V2GaB (P63/mmc), in the V2GaC lattice; PBEsol; bulk modulus 210 GPa
Sr2CdSeO6 (Fm-3m); BEEF-vdW; volume 13.5 Å³/atom
HgAsP (R3m); PBEsol; lattice constant a 3.398 Å; lattice constant c 21.31 Å; density 7.165 g/cm³; mean distance to the nearest neighbour 2.702 Å
ZnCoAl4O8 (F-43m); PET-OMat-S (machine-learned potential); bulk modulus 189 GPa